## diamond (C), complex formed by a substitutional Al impurity and a substitutional O impurity, charge 0, spin 1/2, about Cs symmetry, nucleus: C with 4 C at 1.53 to 1.55 Å, 2.32 Å from the atom with the most spin, mean of 2 alike
hybrid DFT (HSE06) results
isotropic HFCC for ¹³C: 42.6 MHz
¹³C anisotropic hyperfine parameter b (A∥ = a + 2b): 5.03 MHz
spin density integrated over the atom's Voronoi cell: 0.042 electrons
l = 0 projected spin population in the atom's PAW sphere: 0.006 electrons
site-projected net spin of p character (PAW sphere): 0.024 electrons

## 3C-SiC in F-43m, Au on Si's site, 3C polytype, charge -1, spin 1, about C3v symmetry, nucleus: C with 4 Si at 1.87 to 1.90 Å, 4.78 Å from the atom with the most spin, mean of 6 alike
PBEsol on HSE06 geometries results
remark: the ground state is unsure
isotropic HFCC for ¹³C: 9.07 MHz
¹³C anisotropic hyperfine parameter b (A∥ = a + 2b): 1.86 MHz
spin density integrated over the atom's Voronoi cell: 0.035 electrons